Calculated properties

- P21/c monoclinic phase of Hf<sub>0.5</sub>Zr<sub>0.5</sub>O<sub>2</sub> with Pr dopants at 6.25% of cation sites and charge-neutralizing O vacancies at 1.56% of sites, fully relaxed, single Hf<sub>15</sub>Zr<sub>15</sub>Pr<sub>2</sub>O<sub>63</sub> SQS: r²SCAN+rVV10 ECN of Pr 6.8, average bond distance of Pr to its bonded neighbors 2.351 Å, ECN of Hf 6.6, average bond distance of Hf to its bonded neighbors 2.127 Å, ECN of Zr 6.5, average bond distance of Zr to its bonded neighbors 2.137 Å